Calculated properties

ordered AgI<sub>1.5</sub>Br<sub>0.5</sub> in P-1, #2
functional: rev-vdW-DF2
E<sub>form</sub>: -0.15 eV atom⁻¹

Cu4P3Se4 in P-1
functional: r2SCAN
shear modulus: 24 GPa
modulus of elasticity: 61 GPa

anti-K2NiF4-type Ca<sub>4</sub>Bi<sub>2</sub>O
functional: AFQMC on cohesion (with the RPA's size correction)
AFQMC cohesive energy: 3.82 eV atom⁻¹
correlation share of E<sub>coh</sub>: 38.9 %

Sr2CuF6 in Cmce
functional: r2SCAN+U+rVV10
bulk modulus K: 76 GPa

Y<sub>2</sub>MgZrO<sub>6</sub> in P2<sub>1</sub>/c, #14
functional: r2SCAN
shear modulus: 79 GPa
modulus of elasticity: 204 GPa

V3C in P6322, (10-11) surface
functional: r2SCAN
surface energy per unit area: 2.80 J/m²

Mn<sub>3</sub>Zn<sub>5</sub> in Cmmm, #65
functional: r2SCAN
remark: the magnetic order is undecided
magnetic moment: 0.46 μB/atom

Sc<sub>3</sub>Ni<sub>3</sub>Ga(021) surface in Cmcm, #63, spin polarisation off
functional: r2SCAN
vacuum work function: 3.20 eV